DFT results

crystal, symmetry, case, theory, remark, result
Sc5Co4Pd, P4/mmm, -, PBEsol, -, density of electronic states g(E) within roughly 0.2 eV on either side of the Fermi level 0.542 states/eV per atom
Co2RuNi2Al5, P4mm, -, N12, -, density of electronic states g(E) within roughly 0.2 eV on either side of the Fermi level 0.507 states/eV per atom; electron spin polarization in an energy window around EF 10.80 %; maximum atom-resolved spin moment 0.314 Bohr magnetons
Ca6Y2O, Fm-3m, -, PBEsol, -, density of electronic states g(E) within roughly 0.2 eV on either side of the Fermi level 1.657 states/eV per atom; VRH shear modulus G 5.57 GPa; polycrystalline Young's modulus (Hill) 15.57 GPa; elastic stiffness c11 26.80 GPa; elastic stiffness c12 25.18 GPa; elastic stiffness c44 14.88 GPa
Ni4Pd4Fe, "C2/m, monoclinic", +1% (100) biaxial strain, PBEsol, -, density of electronic states g(E) within roughly 0.2 eV on either side of the Fermi level 1.158 states/eV per atom; electron spin polarization in an energy window around EF -72.47 %; maximum atom-resolved spin moment 3.142 Bohr magnetons; strain energy per atom 2.976 meV atom⁻¹; avg. in-plane stress (+ = tension) 3.627 GPa
NiIr8, "I4/mmm, tetragonal", pressurized to 15 GPa, OFR2, -, density of electronic states g(E) within roughly 0.2 eV on either side of the Fermi level 1.054 states/eV per atom
Hg2Sn2Se3Te, Amm2, -, rVV10, -, density of electronic states g(E) within roughly 0.2 eV on either side of the Fermi level 0.398 states/eV per atom
MoVTa, "Imma, orthorhombic", +3.6% shear deformation between [010] and [001], PBEsol, -, density of electronic states g(E) within roughly 0.2 eV on either side of the Fermi level 0.475 states/eV per atom; strain energy per atom 5.116 meV atom⁻¹; shear stress 2.925 GPa
InBPSb, "P-4m2, tetragonal", -, mBEEF, doubtful, density of electronic states g(E) within roughly 0.2 eV on either side of the Fermi level 0.271 states/eV per atom
Co4Mn2SiGe, "P4/mmm, tetragonal", +2% (001) biaxial strain, r²SCAN, -, density of electronic states g(E) within roughly 0.2 eV on either side of the Fermi level 0.305 states/eV per atom; electron spin polarization in an energy window around EF 85.95 %; maximum atom-resolved spin moment 3.308 Bohr magnetons; strain energy per atom 8.179 meV atom⁻¹; avg. in-plane stress (+ = tension) 6.149 GPa
AlNiCo, "P3m1, trigonal", -, r²SCAN, -, density of electronic states g(E) within roughly 0.2 eV on either side of the Fermi level 0.810 states/eV per atom; electron spin polarization in an energy window around EF -54.53 %; maximum atom-resolved spin moment 2.046 Bohr magnetons
HgCdSn2Se4, "P2/m, monoclinic", in the Sn2CdHgS4 lattice, HSE06, -, density of electronic states g(E) within roughly 0.2 eV on either side of the Fermi level 0.122 states/eV per atom
PtNbHfS6, "P3m1, trigonal", uniaxial [11-20] strain of +2%, r²SCAN+D3(BJ), -, density of electronic states g(E) within roughly 0.2 eV on either side of the Fermi level 0.267 states/eV per atom; strain energy per atom 3.648 meV atom⁻¹; uniaxial normal stress (compression negative) 2.972 GPa
Ni3Co2W2, "Cmmm, orthorhombic", -, HSE06, -, density of electronic states g(E) within roughly 0.2 eV on either side of the Fermi level 0.357 states/eV per atom; electron spin polarization in an energy window around EF 7.80 %; maximum atom-resolved spin moment 2.189 Bohr magnetons
Rh2NbMg, "Fm-3m, cubic", -, HSE06, -, density of electronic states g(E) within roughly 0.2 eV on either side of the Fermi level 0.592 states/eV per atom; average vF 3.742 10⁵ m/s; elastic stiffness c11 148.1 GPa; elastic stiffness c12 222.5 GPa; elastic stiffness c44 80.37 GPa
Sn2Cu2Rb3Cs, "Pm, monoclinic", "+1% (010) biaxial strain, out-of-plane dimension fixed", r²SCAN, -, density of electronic states g(E) within roughly 0.2 eV on either side of the Fermi level 0.682 states/eV per atom; strain energy per atom 0.601 meV atom⁻¹; avg. in-plane stress (+ = tension) 0.306 GPa
lanthanum cuprate (La2CuO4), "I4/mmm, tetragonal", in the Gd2CuO4 lattice, PBEsol+SOC, "doubtful: the average over energy may be far from the value at the Fermi level itself, and can even change the other way", density of electronic states g(E) within roughly 0.2 eV on either side of the Fermi level 0.180 states/eV per atom
Pt4WMo, "C2/m, monoclinic", -0.8% (100) biaxial strain, vdW-DF-C09, -, density of electronic states g(E) within roughly 0.2 eV on either side of the Fermi level 0.570 states/eV per atom
V8Co, I4/mmm, -, PBEsol, -, density of electronic states g(E) within roughly 0.2 eV on either side of the Fermi level 1.121 states/eV per atom
Mn3CuAl4, Pmmm, -, MS-B86bl, -, density of electronic states g(E) within roughly 0.2 eV on either side of the Fermi level 0.597 states/eV per atom; electron spin polarization in an energy window around EF -42.09 %; maximum atom-resolved spin moment 2.314 Bohr magnetons
V6GaPt, Pm-3, -, r²SCAN, -, density of electronic states g(E) within roughly 0.2 eV on either side of the Fermi level 1.157 states/eV per atom
Hf2ZrCrN4, Pmmm, -, r²SCAN, -, density of electronic states g(E) within roughly 0.2 eV on either side of the Fermi level 0.296 states/eV per atom; electron spin polarization in an energy window around EF 1.75 %; VRH shear modulus G 162.5 GPa; polycrystalline Young's modulus (Hill) 403.1 GPa; maximum atom-resolved spin moment 2.752 Bohr magnetons; VRH Poisson's ratio 0.240
PtLaIn2, "Cmcm, orthorhombic", in the Mg2LaPt lattice, r²SCAN, -, density of electronic states g(E) within roughly 0.2 eV on either side of the Fermi level 0.637 states/eV per atom
Cu2Te3, "R-3m, rhombohedral", -, r²SCAN, -, density of electronic states g(E) within roughly 0.2 eV on either side of the Fermi level 0.553 states/eV per atom
AlZrGe, "Cmcm, orthorhombic", -, PBEsol, -, density of electronic states g(E) within roughly 0.2 eV on either side of the Fermi level 0.459 states/eV per atom